DFT results

When Ag2Sc2PuS6 (C2/m) is calculated with r²SCAN, the dNN(Ag–S) is 2.51 Å, the dNN(Sc–S) is 2.58 Å and the dNN(Pu–S) is 2.67 Å.

We ran r²SCAN on La2PtAu3Sn4 (P-4m2) and found that its CIELAB lightness is 79, its colour parameter a* is 0.00, its CIELAB yellow-blue coordinate b* is 4 and its metric chroma C*ab is 4.

When FeCrSc2Si2C (Cm) is calculated with r²SCAN, the C11 is 259 GPa, the C12 is 105 GPa, the C13 is 65.3 GPa, the C22 is 199 GPa, the C23 is 115 GPa and the C33 is 228 GPa.

When CuNiBaAs2 (I-4m2) is calculated with r²SCAN, the ħω_p (intraband, unscreened) is 4.21 eV, the smallest principal Drude plasma energy ħω_p is 2.76 eV, the lowest volume plasmon energy Ep is 13.08 eV, the solar absorptivity of the opaque material is 49 %, the luminous transmittance T_lum for a 10 nm thin film is 56 % and the hyperbolic window width is 0.00 eV.

We ran r²SCAN on La2Au6Al3 (R-3c) and found that its occupation n_3p per Al atom is 2.5 and its band center ε_3p − EF of occupied Al states is -3.68 eV.

When alluaudite NaMnFe2P3O12 is calculated with r2SCAN+U, the b-axis electron effective mass is 8.4 m₀ and the electron mass parallel to the c-axis is 32 m₀.

When Pd4Ag3Au2 (C2/m) is calculated with r²SCAN, the interband contribution to ε2 at 3 eV is 11 and the interband contribution to ε2 at 5 eV is 4.8.

When Zn4YSr (P6/mmm) is calculated with r²SCAN, the occupation n_4d per Y atom is 3.0, the band center ε_4d − EF of occupied Y states is -1.83 eV, the occupation n_3d per Zn atom is 10 and the band center ε_3d − EF of occupied Zn states is -7.14 eV.

When InFeCu2Se4 (I-42m) is calculated with r²SCAN, the E above hull is 32 meV per atom, the E_coh is 3.56 eV/atom and the ρ_calc is 5.57 g/cm3.

When Al2PtMg (Cmcm) is calculated with r²SCAN, the λ_dip (reflectance) is 450 nm and the reflectance at the dip minimum is 48 %.

We ran r2SCAN+rVV10 on La3SeS3 (R-3) and found that its C11 is 111 GPa, its C12 is 51.0 GPa, its C13 is 44.0 GPa, its C33 is 126 GPa, its C44 is 31.6 GPa and its C14 is -0.2 GPa.

When CeNiIn4 (Cmcm) is calculated with r²SCAN, the dNN(Ni–In) is 2.52 Å, the first-neighbor distance r(In–In) is 2.91 Å and the dNN(Ce–In) is 3.25 Å.